We ran DFT (r2SCAN) on PbScF7 (space group Imma) and found that its atomic volume is 18 Å³/atom.
When Mg2Ni2Ti (space group #139) is calculated with DFT (r2SCAN), the ΔH_f is -0.3 eV/atom.
We ran DFT (PBE) on Ba2Pt (space group #225) and found that its ΔH_f is -0.6 eV/atom.
We ran HSE (33% exchange) with PBEsol spin-orbit shift on a solid solution of 8 mol% MgTe in CdTe, Li-doped at a level of 10^17 cm⁻³, after growth at 1000 °C with anion share 0.65 and found that its acceptor depth is 0.0624 eV.
We ran DFT (PBE) on the (2 1 0) surface of B2 CuPd and found that its specific surface energy is 1.6 J/m^2.
When B2SSe (space group #164) is calculated with hybrid DFT (HSE06), the calculated smallest direct gap is 3.83 eV.
When InSnF3 (space group P-1) is calculated with DFT (r2SCAN), the highest hole effective mass in any crystal direction is 1.78 m₀, the vertical energy spacing from the valence band edge to the next band below is 1.10 eV, the smallest splitting between the lowest and next conduction bands near the conduction band minimum is 0.98 eV, the smallest energy separation to the next band among states near the valence band maximum is 0.44 eV, the magnitude of the exchange splitting of the conduction band edge is 0.00 eV and the depth of the highest opposite-spin valence state below the valence band maximum is 0.00 eV.
When Cu4GdLa (space group #191) is calculated with DFT (r2SCAN), the total magnetic moment per atom is 0.0 Bohr magnetons per atom.
We ran r2SCAN+rVV10 on the (0 0 1) surface of F4H2Mg (space group #58) and found that its specific surface energy is 0.5 J/m^2.
When S on Cl's site in RbSn2Cl5 (space group I4/mcm) is calculated with r2SCAN+rVV10, against HSE06's band edges, the deepest defect transition level, from the nearer of the VBM and CBM is 1.19 eV and the E_A − E_V is 1.19 eV.
We ran our DFT code (r2SCAN) on lithium-doped ZnO with a dopant concentration of 10^18.3 cm⁻³, grown at 1300 °C with anion share 1 and a hydrogen partial pressure of 10^−0.5 bar (remark: hydrogen from H2 or its compound with the anion, whichever gives it the lower chemical potential) and found that its E_F (T = 300 K) is 0.162 eV, its acceptor depth is 0.234 eV, its solid solubility as log10(atoms/cm³) is 21.21 and its solute supersaturation Δμ is -1.56 eV.
When HF/HCOOH at 250 °C and 10000 Pa is calculated with our DFT code (PBE-D3) (remark: the pressure is the additive's, beside 1,000 Pa of HF), the ratio of additive-assisted to total nitride etch rate is 0.96, the energy of the additive-mediated transition state on the oxide surface is 0.03 eV, the log₁₀[ER_nitride/(nm/min)] is 0.88 and the common logarithm of the selectivity for the nitride is 4.30.
We ran hybrid DFT (HSE06) on AlN2Sc (space group #186) and found that its total magnetic moment per atom is 0.0 Bohr magnetons per atom.
When CuGaSe2, doped with 10^19 cm⁻³ Li, grown at 800 °C with anion share 1 and copper share 1 is calculated with VASP (PBEsol), the acceptor depth is 0.0408 eV, the log₁₀ of the concentration of compensating charges in cm⁻³ is 19.53 and the solute supersaturation Δμ is -0.634 eV.
When beta-gallium oxyhydroxide (space group #31) is calculated with DD-RSH-CAM with spin-orbit coupling, the calculated VBM–CBM gap is 6.7 eV. In the lab, GaO(OH) (α, orthorhombic, Pnma) shows an optical gap of 5.27 eV (direct allowed, sol-gel film on quartz annealed at 300 C, UV-VIS absorption).
When CoPrSi3 (space group #107) is calculated with DFT (r2SCAN) (remark: 4f moments left out), the total magnetic moment per atom is 0.0 Bohr magnetons per atom.
When CuFe3Pd2Sb3 (space group #8) is calculated with DFT (r2SCAN), the total magnetic moment per atom is 0.0 Bohr magnetons per atom.
When the (2 1 1) surface of CuY (space group #221) is calculated with DFT (PBE), the workfunction is 3.1 eV.
When GaAs with 40% GaP, doped with 10^17.9 cm⁻³ Be, grown at 600 °C with anion share 0.7 is calculated with HSE (33% exact exchange) defect calculations, the acceptor depth is 0.0280 eV.
When ilmenite sodium bismuthate (space group #148) is calculated with hybrid DFT (HSE06), the total magnetic moment per atom is 0.0 Bohr magnetons per atom.
When the (0001) surface of anti-CdI2-type tantalum hemicarbide is calculated with r2SCAN+rVV10, the specific surface energy is 3.4 J/m^2.
We ran effective-mass theory with HSE06 parameters and dopant level, in ionisation statistics on GaAs doped with germanium to a concentration of 1.5×10¹⁴ cm⁻³ at a strain of +0.4% and found that its freeze-out temperature is 47.4 K.
We ran DFT (r2SCAN) on SrHfS2 (space group P63/mmc) and found that its total magnetic moment per atom is 0.0 Bohr magnetons per atom.
We ran r2SCAN+rVV10 on MoPt (space group #51) and found that its ΔH_f is -0.4 eV/atom.
We ran vdW-DF3-opt2 on CsFRb (space group #164) and found that its density is 3.12 g cm⁻³, its E_compound − E_competing phases is 97 meV atom⁻¹ and its DOS(E_F) is 0.37 per eV per atom.
We ran DFT (r2SCAN) on cubic Cu5Gd and found that its density is 9.19 g cm⁻³, its E_compound − E_competing phases is 26 meV atom⁻¹, its crystal binding energy relative to isolated atoms is 4.06 eV/atom and its DOS(E_F) is 0.43 per eV per atom.
We ran our DFT code (LDA) on an isolated Hf atom in bulk Cu subjected to −0.8 GPa at 300 °C (remark: positive pressure is hydrostatic tension) and found that its solute-vacancy binding energy E_b is 0.357 eV, its Ω_rel of the solute is 10.6 Å³, its attempt frequency is 3.88 THz and its log₁₀[D_solute/(cm² s⁻¹)] is -18.01.
We ran VASP (PBEsol, Makov-Payne) on threefold vacancy beside Ti and Y in HfO2 at Δμ(O) = −4.15 eV (remark: Fermi level 2 eV below the conduction edge) and found that its ΔE_form is 1.10 eV.
We ran VASP (PBEsol with hybrid band edges) on GaAs grown in a hydrogen ambient (10^−1 bar, 600 °C, anion share 0.38) with Zn at a doping level of 10^17.85 cm⁻³ and given a post-growth anneal at 400 °C (remark: in holes, at the solubility limit) and found that its log10 of the doping limit per cubic centimeter is 19.23.
When Ce:{Lu12}[Al8](Al12)O48 is calculated with VASP (LDA), the cell constant of the host material (a) is 11.737 Å and the hν_em is 2.534 eV.
We ran DFT (PBEsol) on PRhSbTh (space group #129) and found that its density is 9.81 g cm⁻³ and its DOS(E_F) is 0.74 per eV per atom.
When LaZrN2 (space group P4/nmm) is calculated with DFT (r2SCAN), the atomic volume is 17 Å³/atom.